Computed values

| formula | space group | case | method | result |
|---|---|---|---|---|
| rhombohedral Cu3VTe3S | R3m | p-type carriers | HSE06 + SOC | Seebeck coefficient S at T = 600 K and doping concentration 1e+18 cm⁻³ 473 μV/K; Seebeck coefficient S at T = 600 K and doping concentration 1e+19 cm⁻³ 279 μV/K; Seebeck coefficient S at T = 600 K and doping concentration 1e+20 cm⁻³ 119 μV/K; Seebeck coefficient S at T = 600 K and doping concentration 1e+21 cm⁻³ 72 μV/K |
| hexagonal HgP2 | P63/mmc | - | r²SCAN+rVV10 | vibrational Helmholtz energy A_vib at 50 K 35 meV atom⁻¹; vibrational Helmholtz energy A_vib at 100 K 27 meV atom⁻¹; vibrational Helmholtz energy A_vib at 200 K 0.0 meV atom⁻¹; vibrational Helmholtz energy A_vib at 298 K -37 meV atom⁻¹; vibrational Helmholtz energy A_vib at 600 K -191 meV atom⁻¹; vibrational Helmholtz energy A_vib at 1000 K -454 meV atom⁻¹ |